Compound, Space group, Case, Method, Remark, Result
MgCdZn2SeTe3, Pm, -, WC, -, mh* (harmonic average over directions) 0.479 m₀; mixing enthalpy with respect to Pmm2 Cd2Zn2SeTe3 and Pmm2 Mg2Zn2SeTe3 0.058 meV/atom
MgGeAsP, I212121, -, LAK, -, mh* (harmonic average over directions) 0.276 m₀
Sn2S3Se, Cm, "sheet, 2 layers", PBE+D3(BJ), -, mh* (harmonic average over directions) 0.452 m₀
scandium aluminum indium nitride (Sc2Al3InN6), C2/m, -, SCAN, doubtful, mh* (harmonic average over directions) 0.612 m₀
AlSc2Ga3P5N, P31m, -, PBEsol, doubtful: the gap is so narrow that the bands may be inverted, mh* (harmonic average over directions) 2.894 m₀
H5As3O10, P-1, -, rev-vdW-DF2, doubtful, mh* (harmonic average over directions) 5.198 m₀
spinel In2MgO4, -, -, revPBE+D3(BJ), doubtful, mh* (harmonic average over directions) 1.490 m₀
cadmium chloride (CdCl2), R-3m, "two-dimensional (2D) nanosheet, 2 layers", r2SCAN+D3(BJ), doubtful, mh* (harmonic average over directions) 1.157 m₀